First-principles data

We ran PBEsol+DMFT on AuCd-type MoPt (under +3.6% shear between [010] and [001]) and found that its maximum long-time d-shell magnetic moment in the paramagnetic phase is 0.016 μ_B, its highest instantaneous on-site magnetic moment of the d electrons is 1.758 μ_B and its quasiparticle mass enhancement is 1.083.
When tetragonal LaSc2RhZn2 [No. 107] is calculated with WC (remark: doubtful: it includes the strain energy of another functional's geometry), the formation energy from the elements is -0.44 eV atom⁻¹.
We ran PBEsol on monoclinic Zr4CO [No. 10] and found that its formation energy from the elements is -1.26 eV atom⁻¹.
When orthorhombic Zr6Cr3IrPt2 [No. 65] is calculated with BLYP, the magnetic moment is 0.15 μB per atom.
When tetragonal YZrSn [No. 129] is calculated with HSE06, the D(E) averaged from about 0.2 eV below to about 0.2 eV above EF is 0.525 states/eV per atom.
When In2AlAs3 [C2221] is calculated with r²SCAN, the mh* (harmonic average over directions) is 0.162 m₀.
We ran PBEsol on tetragonal MoAu8 [No. 139] and found that its wavenumber of the lowest-lying optical phonon at the Brillouin zone centre (negative if imaginary) is 51.32 cm-1.
We ran HSE06 on tetragonal MnOsAl [No. 129] ([100] axis strained uniaxially by +1%) (remark: without LO-TO splitting) and found that its ω_max(Γ) is 401 cm-1.
When W4Mo [Fmmm] is calculated with r2SCAN+SOC, the D(E) averaged from about 0.2 eV below to about 0.2 eV above EF is 0.409 states/eV per atom.
When MgGeP2 [I-42d] is calculated with HSE06, the computed band gap is 2.13 eV. When MgGeP2 (sphalerite, F-43m) is measured, the band gap is 2.0 eV.
We ran PET-MAD-S 1.6 (machine-learned potential) on cubic Cs2CaCdBr6 [No. 225] and found that its bulk elastic modulus is 23 GPa.
We ran r²SCAN on hexagonal Nb2CSb [No. 194] (at the lattice parameters of Hf2CSb) (remark: doubtful) and found that its ρ(300 K) is 104.2 μΩ-cm.
We ran HSE06 on tetragonal Pd5AgS [No. 123] and found that its computed band gap is 0.00 eV.
We ran r²SCAN on SrHfO3 [Cmcm] (+3% biaxial strain in the (010) plane) and found that its wavenumber of the lowest-lying optical phonon at the Brillouin zone centre (negative if imaginary) is -87.09 cm-1, its mean high-frequency relative permittivity is 4.074 and its n_avg (long-wavelength limit, mean over directions) is 2.018.
When cubic La3AlO [No. 221] is calculated with HSE06, the D(E) averaged from about 0.2 eV below to about 0.2 eV above EF is 0.327 states/eV per atom.
We ran r²SCAN on orthorhombic Ti2MoAl2 [No. 38] and found that its D(E) averaged from about 0.2 eV below to about 0.2 eV above EF is 0.679 states/eV per atom, its direction-averaged Drude plasma frequency is 3.550 eV and its directionally averaged resistivity–mean free path product is 13.74 10⁻¹⁶ Ω m².
When tetragonal silver aluminum telluride (AgAlTe2) [No. 115] is calculated with WC+SOC, the mh* (harmonic average over directions) is 0.110 m₀.
We ran HSE06 on alpha-PbO2-type germanium dioxide and found that its d_max from Ge to its first coordination shell is 1.932 Å.
When tetragonal AgIn3P2Te2 [No. 115] is calculated with GAM, the formation energy from the elements is -0.12 eV atom⁻¹.
We ran rMS-RPBEl on trigonal MgTlAsCl6 [No. 149] and found that its cell volume per atom is 31.6 Å³/atom.
When Co7Ga [Fm-3m] is calculated with HSE06 (remark: without LO-TO splitting), the ω_max(Γ) is 314 cm-1.
When ScGaAl2N4 [R3m] (+1.5% biaxial strain in the (0001) plane) is calculated with r²SCAN, the strain along the (0001) plane normal is -0.670 %.
We ran HSE12s on trigonal InAl3N2As2 [No. 156] and found that its bulk elastic modulus is 108 GPa.
We ran HISS on tetragonal Cu4Si [No. 87] ([001] axis strained uniaxially by +2.25%) and found that its D(E) averaged from about 0.2 eV below to about 0.2 eV above EF is 0.180 states/eV per atom, its energy relative to the unstrained structure is 2.311 meV atom⁻¹ and its tension-positive uniaxial stress is 2.632 GPa.
When Ti2Sn2Te3SSe4 [P1] is calculated with PBEsol, the cell volume per atom is 30.2 Å³/atom.
We ran M06-SX on orthorhombic Mg4Bi2AsPO12 [No. 38] (at 1.5 GPa) and found that its computed band gap is 5.38 eV.
We ran PBEsol on Ba2Au4ZnGaIn2 [C222] and found that its D(E) averaged from about 0.2 eV below to about 0.2 eV above EF is 0.550 states/eV per atom.
When monoclinic In2S2Te [No. 9] is calculated with r²SCAN, the cell volume per atom is 31.2 Å³/atom.
When tetragonal Ti3Ir2Pt [No. 123] ((001)-plane biaxial strain: +2.4%) is calculated with PBEsol (remark: without LO-TO splitting), the ω_max(Γ) is 302 cm-1.
We ran r²SCAN on Na2Li2ZrO4 [C2/m] and found that its formation energy from the elements is -2.56 eV atom⁻¹.
We ran PBEsol on KBa2SbO5 [Immm] (on the lattice of KBa2BiO5) and found that its wavenumber of the lowest-lying optical phonon at the Brillouin zone centre (negative if imaginary) is -39.85 cm-1, its mean high-frequency relative permittivity is 3.869 and its n_avg (long-wavelength limit, mean over directions) is 1.967.
When orthorhombic MgZnS2 [No. 26] is calculated with r²SCAN, the wavenumber of the lowest-lying optical phonon at the Brillouin zone centre (negative if imaginary) is 67.60 cm-1, the Tr(κL)/3 at 300 K is 14.49 W m-1 K-1 and the orientation-averaged phonon thermal conductivity at 300 K for isotopically pure material is 15.10 W m-1 K-1.